silicon dangling bond with two O back-bonds and one Si back-bond near the SiO2/Si(110) interface, 1.4 Å into the amorphous SiO2 from interface 1; HISS (remark: one site in one model; the same calculation in HSE06 missed its lab check); Fermi energy relative to the Si VBM at which charge states +1 and 0 are equally stable: 0.77 eV
interstitial H near the Si4O5N2/Si(001) interface, 0.4 Å into the Si from interface 2, bonded to 1 Si at charge +1, bonded to 1 Si at charge -1; hybrid DFT (HSE06) (remark: one site in one model; this method missed its lab check); Fermi energy relative to the Si VBM at which charge states +1 and 0 are equally stable: 0.89 eV; distance of the (+1/0) trap level below EC of Si: 0.24 eV; +1/0 CTL referenced to the VBM of amorphous Si4O5N2: 3.10 eV; (+1/0) charge transition level below the CBM of amorphous Si4O5N2: 2.91 eV; Fermi energy relative to the Si VBM at which charge states 0 and -1 are equally stable: 1.03 eV; distance of the (0/-1) trap level below EC of Si: 0.10 eV
O vacancy near the interface of HfO2/SiO2 on the Si(110) substrate, 0.9 Å into the amorphous HfO2 from interface 2, the first interface of SiO2 with HfO2, at a site bonded to 3 Hf; hybrid DFT (HSE06) (remark: one site in one model; a metastable level; this method missed its lab check); Fermi energy relative to the Si VBM at which charge states +1 and 0 are equally stable: 0.66 eV; distance of the (+1/0) trap level below EC of Si: 0.46 eV; +1/0 CTL referenced to the VBM of amorphous SiO2: 4.38 eV; (+1/0) charge transition level below the CBM of amorphous SiO2: 3.09 eV; +1/0 CTL referenced to the VBM of amorphous HfO2: 3.49 eV; (+1/0) charge transition level below the CBM of amorphous HfO2: 2.06 eV
dangling bond on an N atom bonded to two Si, near the Si3N4–Si(001) interface, 0.1 Å into the amorphous Si3N4 from interface 2; DFT (r2SCAN) (remark: one site in one model; one charge is only metastable; the same calculation in HSE06 missed its lab check); Fermi energy relative to the Si VBM at which charge states +1 and 0 are equally stable: -1.54 eV
a Si dangling bond (backed by three Si) near the interface of Hf0.5Zr0.5O2/SiO2 on Si(001), 0.6 Å into the Si from interface 1, the upper (001) face of Si against SiO2; HISS (remark: one site in one model; the same calculation in HSE06 failed its lab check); Fermi energy relative to the Si VBM at which charge states +1 and 0 are equally stable: 0.06 eV; Fermi energy relative to the Si VBM at which charge states 0 and -1 are equally stable: 1.16 eV
interstitial H near the interface of HfO2 on Si(001), 0.9 Å into the Si from interface 1, the upper (001) face of Si against HfO2, bonded to 1 O at charge +1, bonded to 1 Si at charge -1; TASK (remark: one site in one model; one charge is only metastable; the same calculation in HSE06 missed its lab check); Fermi energy relative to the Si VBM at which charge states 0 and -1 are equally stable: -0.61 eV
an O vacancy near the interface of Al2O3 on Si(001), 3.8 Å into the amorphous Al2O3 from interface 2, the lower (001) face of Si against Al2O3, at a site bonded to 3 Al; TASK (remark: one site in one model; a metastable level in HSE06; includes a wider rearrangement of the stack; not converged with the cell's size; an unsure charge correction; a lower structure may be missing; the same calculation in HSE06 missed its lab check); Fermi energy relative to the Si VBM at which charge states +2 and +1 are equally stable: 0.94 eV
an N vacancy near the interface of Si2N2O on Si(001), 0.4 Å into the Si from interface 2, at a site bonded to 3 Si; hybrid DFT (HSE06) (remark: one site in one model; one charge is only metastable; this method missed its lab check); Fermi energy relative to the Si VBM at which charge states +1 and 0 are equally stable: 1.43 eV; distance of the (+1/0) trap level below EC of Si: -0.31 eV; +1/0 CTL referenced to the VBM of amorphous Si2N2O: 3.21 eV; (+1/0) charge transition level below the CBM of amorphous Si2N2O: 1.80 eV; Fermi energy relative to the Si VBM at which charge states +1 and -1 are equally stable: 1.24 eV; distance of the (+1/-1) trap level below EC of Si: -0.11 eV